Simulation summary

interstitial O at the interfaces of SiO2 on both polar surfaces of GaN, 0.2 Å into the GaN from interface 1, the Ga face, (0001), of GaN against SiO2, bonded to 4 Ga at charge +2, bonded to 3 Ga at charge -2 by HSE06 (remark: one site in one model; not converged with the cell's size; its depth differs with its charge; this method missed its lab check) -> vertical transition level relative to the valence band maximum of GaN, q = -1 → -2 3.91 eV, ionic relaxation energy in charge state -2 after a vertical transition from charge state -1 1.26 eV, vertical transition level relative to the valence band maximum of GaN, q = -2 → -1 1.49 eV, ionic relaxation energy in charge state -1 after a vertical transition from charge state -2 1.16 eV, ΔQ = (Σ mi ΔR_i²)^½ between charge states -1 and -2 3.0 amu^½ Å